* clean (100) surface of TiN, MoCl5 adsorbed on a full inhibitor layer of hexafluoroacetylacetone (enol) (bound by Hhfac → C5HO2F6* + ½ H2; 2.8 per nm²), surface cell area 1.78 nm²: rev-vdW-DF2//r2SCAN+rVV10 (remark: not checked against measurements; the adsorbed precursor is ionized, so this holds only at about one per cell) molecular adsorption energy (negative if bound) -0.60 eV
* Ru (0001), bare, trimethylaluminium adsorbed on a full inhibitor layer of (dimethylamino)trimethylsilane (bound by SiMe3(NMe2) → SiC5H14N* + ½ H2; 1.9 per nm²), less one molecule per cell,, surface cell area 1.57 nm²: optB88-vdW//r2SCAN+rVV10 (remark: not checked against measurements) molecular adsorption energy (negative if bound) -1.63 eV
* bare W(110), H2O adsorbed on a full inhibitor layer of trimethoxy(propyl)silane (bound by Si(nPr)(OMe)3 → SiC5H13O2* + CH2O* + ½ H2; 2.0 per nm²), 1.48 nm² cell: rev-vdW-DF2//r2SCAN+rVV10 (remark: r2SCAN+rVV10 missed its lab check on layers' densities and losses; the reference surface relaxed to a lower form) molecular adsorption energy (negative if bound) -0.30 eV
* amorphous SiO2 with 4.1 OH per nm², B2H6 adsorbed, 1.45 nm² cell: rev-vdW-DF2//r2SCAN+rVV10 (remark: not checked against measurements; one patch of a glass that a learned potential made; the slab has a lower form) molecular adsorption energy (negative if bound) -0.39 eV
* amorphous HfO2 with 6.7 OH/nm², (cyclopentadienyl)tris(dimethylamido)hafnium adsorbed on a full inhibitor layer of aniline (bound by aniline + OH* → C6H6N* + H2O; 4.2 per nm²), surface cell area 1.19 nm²: r2SCAN+rVV10 (remark: not checked against measurements; one patch of a glass that a learned potential made) molecular adsorption energy (negative if bound) -0.73 eV
* hydroxylated monoclinic ZrO2 (-111) surface with a bridging OH density of 4.5 nm⁻², MoO2Cl2 adsorbed on a full inhibitor layer of butanal (bound by butanal + H* → C4H9O*; 3.0 per nm²), less one molecule per cell,, surface cell area 1.33 nm²: r2SCAN+rVV10 (remark: not checked against measurements) molecular adsorption energy (negative if bound) -2.22 eV
* a-Si3N4 with 4.3 NH2/nm² and 4.3 NH/nm², H2 adsorbed on a full inhibitor layer of trichloro(propyl)silane (bound by Si(nPr)Cl3 + H* → SiC3H7Cl2* + HCl; 2.6 per nm²), surface cell area 1.16 nm²: rev-vdW-DF2//r2SCAN+rVV10 (remark: r2SCAN+rVV10 missed its lab check on layers' densities and losses; one patch of a glass that a learned potential made; the slab has a lower form) molecular adsorption energy (negative if bound) -0.05 eV
* Cu (111), bare, RuO4 adsorbed on a full inhibitor layer of methanethiol (bound by MeSH → CH3S* + ½ H2; 6.1 per nm²), less one molecule per cell,, surface cell area 1.48 nm²: rev-vdW-DF2//r2SCAN+rVV10 (remark: not checked against measurements; the inhibitors move aside, over an unknown barrier) molecular adsorption energy (negative if bound) -2.25 eV
* Mo (110), bare, Mo(C6H6)2 adsorbed on a full inhibitor layer of (dimethylamino)trimethylsilane (bound by SiMe3(NMe2) → SiC5H14N* + ½ H2; 2.0 per nm²), surface cell area 1.54 nm²: rev-vdW-DF2//r2SCAN+rVV10 (remark: not checked against measurements; a structure isn't fully relaxed) molecular adsorption energy (negative if bound) -0.56 eV
* amorphous TiO2 with 4.1 OH per nm², carrying the product of O-H* + Ru(EtCp)2 → O-Ru(EtCp)* + EtCpH, H2 adsorbed, 1.46 nm² cell: optB88-vdW//r2SCAN+rVV10 (remark: not checked against measurements; includes a rearrangement of the surface; one patch of a glass that a learned potential made; the adsorbed molecule has a nearly broken bond) molecular adsorption energy (negative if bound) -0.26 eV
* amorphous Al2O3 with 7.2 OH/nm², (dimethylamino)dimethyl(octyl)silane adsorbed, surface cell area 2.22 nm²: r2SCAN+rVV10 (remark: not checked against measurements; crowded by its periodic images; one patch of a glass that a learned potential made; the slab has a lower form) molecular adsorption energy (negative if bound) -1.76 eV
* clean (110) surface of NiAl, MoCl5 adsorbed on a full inhibitor layer of aniline (bound by aniline → C6H6N* + ½ H2; 4.3 per nm²), less one molecule per cell,, surface cell area 0.92 nm²: rev-vdW-DF2//r2SCAN+rVV10 (remark: not checked against measurements; the inhibitors move aside, over an unknown barrier) molecular adsorption energy (negative if bound) -2.07 eV
* Si0.5Ge0.5(100)-(2×1), with one H on each dimer atom, aniline adsorbed, 1.22 nm² cell: ωB97M-V//r2SCAN+rVV10 (remark: not checked against measurements; one random arrangement of the alloy) molecular adsorption energy (negative if bound) -0.49 eV
* amorphous InGaZnO4 with 6.9 OH per nm², tricarbonyl(trimethylenemethane)ruthenium adsorbed on a full inhibitor layer of (dimethylamino)trimethylsilane (bound by SiMe3(NMe2) + H* → SiC3H9* + C2H7N; 3.4 per nm²), less one molecule per cell,, 1.16 nm² cell: rev-vdW-DF2//r2SCAN+rVV10 (remark: not checked against measurements; one patch of a glass that a learned potential made; the slab has a lower form) molecular adsorption energy (negative if bound) -0.48 eV